CdSnF6 (space group R-3) | GW (G₀W₀@PBE) | calculated minimum direct energy gap: 7.127 eV